Calculated properties

Within r²SCAN, ordered Zr0.2Ti0.8C in R-3m, rhombohedral (spin-orbit: if heavy) is found to have a r2SCAN resistivity of a square wire of width 8 nm at 300 K, including any spin-orbit correction of 48.1 μΩ cm.
Sc4N3 in C2/m (spin-orbit: if heavy) was studied in r²SCAN, where its r2SCAN resistivity of a square wire of width 8 nm at 300 K, including any spin-orbit correction equals 29.2 μΩ cm.
Within r²SCAN, ScO (scandium monoxide) in Pmmn, orthorhombic is found to have a r2SCAN resistivity of a square wire of width 8 nm at 300 K, including any spin-orbit correction of 48.7 μΩ cm, a Drude momentum relaxation time of electrons at 300 K in r2SCAN, with any spin-orbit coupling correction included of 22.5 fs, a Ziman resistivity ρe-ph at T = 77 K (r²SCAN plus SOC correction, if any) of 2.90 μΩ cm, a bare plasma frequency from the r2SCAN functional, after any correction for spin-orbit effects of 2.30 eV, a phonon-limited temperature coefficient of resistivity α (300 K) of 0.442 % per K and a r2SCAN electrical resistivity anisotropy ratio (max/min, including any SOC correction) of 3.83.
Within r²SCAN, InRhMg in P4_2/mmc, tetragonal (spin-orbit: if heavy) is found to have a r2SCAN resistivity of a square wire of width 8 nm at 300 K, including any spin-orbit correction of 13.7 μΩ cm.
Y4N3 in R-3m, rhombohedral (spin-orbit: if heavy) was studied in r²SCAN, where its r2SCAN resistivity of a square wire of width 8 nm at 300 K, including any spin-orbit correction equals 42.5 μΩ cm.
In4NbS2 in P-3m1, trigonal (spin-orbit: if heavy) was studied in r²SCAN, where its r2SCAN resistivity of a square wire of width 8 nm at 300 K, including any spin-orbit correction equals 37.6 μΩ cm.
Within r²SCAN, CuNiP4 in P2/m, monoclinic (spin-orbit: if heavy) is found to have a r2SCAN resistivity of a square wire of width 8 nm at 300 K, including any spin-orbit correction of 26.8 μΩ cm.
Within r²SCAN, Ni2TcNb5B6 in Cm, monoclinic (spin-orbit: if heavy) is found to have a r2SCAN resistivity of a square wire of width 8 nm at 300 K, including any spin-orbit correction of 46.4 μΩ cm.
Mg7Sc2N in P-3m1, trigonal (spin-orbit: if heavy) was studied in r²SCAN, where its r2SCAN resistivity of a square wire of width 8 nm at 300 K, including any spin-orbit correction equals 21.5 μΩ cm and its phonon-limited mass resistivity at 300 K equals 30.7 μΩ cm g/cm³.
ScTiB4 in Pmma (spin-orbit: if heavy) was studied in r²SCAN, where its r2SCAN resistivity of a square wire of width 8 nm at 300 K, including any spin-orbit correction equals 20.1 μΩ cm.
Within r²SCAN, NiCuAl3 in Cmcm (spin-orbit: if heavy) is found to have a r2SCAN resistivity of a square wire of width 8 nm at 300 K, including any spin-orbit correction of 17.9 μΩ cm.
Zr2CN in I4_1/amd, tetragonal (spin-orbit: if heavy) was studied in r²SCAN, where its r2SCAN resistivity of a square wire of width 8 nm at 300 K, including any spin-orbit correction equals 20.4 μΩ cm.
Zr4ScC4O in R3m, rhombohedral was studied in r²SCAN, where its r2SCAN resistivity of a square wire of width 8 nm at 300 K, including any spin-orbit correction equals 50.1 μΩ cm, its Drude momentum relaxation time of electrons at 300 K in r2SCAN, with any spin-orbit coupling correction included equals 13.0 fs, its Ziman resistivity ρe-ph at T = 77 K (r²SCAN plus SOC correction, if any) equals 2.31 μΩ cm, its bare plasma frequency from the r2SCAN functional, after any correction for spin-orbit effects equals 3.23 eV, its phonon-limited temperature coefficient of resistivity α (300 K) equals 0.476 % per K and its r2SCAN electrical resistivity anisotropy ratio (max/min, including any SOC correction) equals 4.26.
Within r²SCAN, Sc3SiB5 in R32, rhombohedral (spin-orbit: if heavy) is found to have a r2SCAN resistivity of a square wire of width 8 nm at 300 K, including any spin-orbit correction of 19.9 μΩ cm.
Ti5Si3B in P6_3/mcm, hexagonal (spin-orbit: if heavy) was studied in r²SCAN, where its r2SCAN resistivity of a square wire of width 8 nm at 300 K, including any spin-orbit correction equals 54.0 μΩ cm.
Nb4As3Se in P-6m2 (spin-orbit: if heavy) was studied in r²SCAN, where its r2SCAN resistivity of a square wire of width 8 nm at 300 K, including any spin-orbit correction equals 31.7 μΩ cm.